Crystal, Space group, Case, Functional, Remark, Result, experiment
Ni3Rh4, Cm, at 2.5 GPa, PBEsol, -, net moment 0.30 μB/atom, -
Al8Ge, I4/mmm, -, LDA, -, density of states within about 0.2 eV of the Fermi level 0.404 states/eV per atom, -
SnHf4S3Se7, P3m1, -, PET-MAD-S 1.6+D3(BJ) (machine-learned potential), -, lowest optical phonon at the zone centre (negative if imaginary) 10.92 cm⁻¹, -
Pb5S2SeTe2, I4mm, -, HSE06, -, volume 31.2 Å³/atom, -
HfCdF6, R-3, -, r2SCAN, doubtful, hole mass (harmonic mean over directions) 1.016 m_e, -
HgFe5, Cmmm, -, HISS, doubtful, volume 15.0 Å³/atom, -
CrMgRbI6, P312, -, PBEsol, -, hole mass (harmonic mean over directions) 2.885 m_e; largest spin moment on one atom 2.961 μB, -
SnSi5Ge6, P3m1, -, PBEsol, -, volume 22.3 Å³/atom, -
AlAgU, P6_3/mmc, -, HSE06, -, calculated band gap 0.00 eV, -
rutile HfO2, P42/mnm, -, LDA, -, calculated band gap 3.79 eV, "HfO2 (monoclinic, P21/c): band gap 5.7 eV"
Ni5Co3, P4/mmm, -, PBEsol+DMFT, -, calculated band gap 0.00 eV, -
C2H6Zn, P2_1/c, -, HSE06+D3(BJ), -, mean electron mass 0.73 m_e, -
TiSe, Pnma, "under uniaxial strain of +1.6% in the [001] direction, other dimensions fixed", TM, -, calculated band gap 0.00 eV, -
MnCoFe2, P4/mmm, +1.5% uniaxial strain along [001], LDA, -, net moment 1.62 μB/atom, -
Sn3Si2, R3m, -, AM05, doubtful: it includes the strain energy of another functional's geometry, energy of formation 0.13 eV/atom, -
HgCdTl4Si2Se8, P-42m, -, MVS, -, calculated band gap 1.20 eV, -